First-principles data

compound & symmetry & theory & calculated least direct gap with spin-orbit coupling [eV] \\
\hline
Rb$_{2}$PbCdCl$_{6}$ & Fm$\bar{3}$m, cubic & r2SCAN+rVV10 & 3.55 \\
Rb$_{2}$Hg(CO$_{3}$)$_{2}$ & C2/m, monoclinic & DFT (r2SCAN) & 1.47 \\
OsAsSe & P2$_{1}$/c, monoclinic & DFT (r2SCAN) & 1.29 \\
rhombohedral BiMgTiP3O12 & R3c, rhombohedral & DFT (r2SCAN) & 2.13 \\
Bi2(SO4)3 & P21/c & DFT (r2SCAN) & 3.71 \\
Cs2BaPuO6 & Fm-3m & DFT (r2SCAN) & 0.23 \\
Pb$_{7}$SeBr$_{12}$ & R$\bar{3}$, rhombohedral & r2SCAN+rVV10 & 1.85 \\
K$_{6}$OTe$_{2}$ & P$\bar{3}$m1, trigonal & r2SCAN+rVV10 & 1.91 \\
BaSr$_{2}$UO$_{6}$ & Pc, monoclinic & DFT (r2SCAN) & 2.20 \\
Sr$_{3}$GeI$_{8}$ & C222, orthorhombic & r2SCAN+rVV10 & 3.37 \\
Rb$_{6}$InBi$_{3}$ & P2$_{1}$/m, monoclinic & r2SCAN+rVV10 & 0.06 \\
AcSeF & P6$_{3}$/mmc, hexagonal & DFT (r2SCAN) & 2.43 \\
K$_{2}$Ca$_{2}$BiSb & P4mm, tetragonal & r2SCAN+rVV10 & 1.44 \\
NaMgAsTe$_{3}$ & P2$_{1}$/m, monoclinic & r2SCAN+rVV10 & 0.98 \\
KTl$_{3}$In$_{2}$I$_{6}$ & C2/m, monoclinic & r2SCAN+rVV10 & 1.89 \\
PaOSeI & R3m, rhombohedral & r2SCAN+rVV10 & 0.60 \\
HgInGaCl4 & C2/m & r2SCAN+rVV10 & 2.58 \\
BaGeTeO$_{6}$ & P$\bar{3}$1c, trigonal & DFT (r2SCAN) & 4.05 \\
Hf$_{3}$Sn$_{2}$S$_{8}$ & C2/m, monoclinic & DFT (r2SCAN) & 1.17 \\
BaSrHfO$_{4}$ & I4mm, tetragonal & DFT (r2SCAN) & 4.23 \\
LiPbInCl$_{6}$ & P$\bar{3}$1c, trigonal & r2SCAN+rVV10 & 3.23 \\
C$_{7}$H$_{5}$I$_{2}$O$_{2}$Re & C2/m, monoclinic & r2SCAN+rVV10 & 2.10 \\
CsTlTe$_{2}$ & I4/mcm, tetragonal & r2SCAN+rVV10 & 1.02 \\
ordered Sr$_{3}$Sb$_{0.5}$P$_{1.5}$ & P2$_{1}$/m, monoclinic & r2SCAN+rVV10 & 1.06 \\
Ba$_{3}$TeO$_{6}$ & R$\bar{3}$, rhombohedral & DFT (r2SCAN) & 4.40 \\
SrSbO$_{2}$I & Cmcm, orthorhombic & DFT (r2SCAN) & 3.31 \\
Bi$_{4}$SnS$_{7}$ & P2$_{1}$/m, monoclinic & r2SCAN+rVV10 & 0.65 \\
CsAg$_{2}$I$_{3}$ & Pnma, orthorhombic & r2SCAN+rVV10 & 2.50 \\
RbNaPtP$_{2}$ & Cmcm, orthorhombic & DFT (r2SCAN) & 0.77 \\
Tl$_{3}$Y$_{2}$SbS$_{6}$ & C2/m, monoclinic & r2SCAN+rVV10 & 1.34 \\
Al$_{5}$Sb$_{3}$Se$_{3}$ & Pmm2, orthorhombic & r2SCAN+rVV10 & 1.02 \\
Pb$_{3}$S$_{2}$Cl$_{2}$ & C2/m, monoclinic & r2SCAN+rVV10 & 1.55 \\